First-principles data

According to GGA-PBE, CuPt-ordered InAs₀.₅Sb₀.₅ (No. 160) has an atomic volume of 33.0 A^3/atom. At the GGA-PBE level, HfMn4Al8 (I4/mmm) shows a ΔHf of -0.34 eV/atom. At the PET-OMAD-S (machine-learned potential) level, Pt₇Cu (No. 225) shows a ΔHf of -0.07 eV/atom. According to GGA-PBEsol, ordered Cs₀.₅K₀.₅HF₂ (No. 97) (+0.8% biaxial strain in the (001) plane) has an elastic strain energy of 0.020 meV per atom and a ⟨σ∥⟩ (tension positive) of 0.380 GPa. At the PET-OMAD-S (machine-learned potential) level, In2Ga3Al3N8 (Pm) (-0.5% biaxial strain in the (100) plane) shows an elastic strain energy of 0.564 meV per atom and a ⟨σ∥⟩ (tension positive) of -1.470 GPa. At the MACE-MPA-0 (machine-learned potential) level, NaLuO₂ (No. 141) (remark: without LO-TO splitting) shows a highest phonon wavenumber at q = 0 (without LO–TO splitting) of 428 cm^-1. According to LDA, Pt₂NCl (No. 115) has a compression modulus of 164 GPa. At the PET-MAD-S 1.6 (machine-learned potential) level, Ta₂NbN₃ (No. 189) (-1% biaxial strain in the (0001) plane) shows an elastic strain energy of 4.567 meV per atom and a ⟨σ∥⟩ (tension positive) of -6.942 GPa.